Formula; Symmetry; Functional; Result
In2VCl2F2; C2/m, monoclinic; r2SCAN+U+rVV10; "electrons per atom (filled shells, In 5s) 1.7; band centre from the valence band top (filled shells, In 5s) -2.99 eV; electrons per atom (filled shells, In 5p) 0.7; band centre from the valence band top (filled shells, In 5p) -4.30 eV; electrons per atom (filled shells, V 3d) 3.5; band centre from the valence band top (filled shells, V 3d) -0.89 eV"
MgTiRhIn; P4mm; r²SCAN; bulk modulus 91 GPa
C6H16Ag2Cl4N2; P21/c, monoclinic; r2SCAN+rVV10; "hole density of states mass 6.8 m_e; effective density of valence states at 300 K 4.5e+20 per cm³; distance to the next valence band 0.00 eV"
La5AgBi3; P63/mcm; r2SCAN+rVV10; "mean Bader charge (La) 1.15 e; mean Bader charge (Ag) -0.92 e; mean Bader charge (Bi) -1.62 e"